Computed values

We ran DFT (r2SCAN) on Rh7Pt3 (space group C2/m) and found that its total DOS at the Fermi energy calculated with SOC is 1.48 per eV per atom and its cohesive energy including spin-orbit coupling is 5.25 eV atom⁻¹.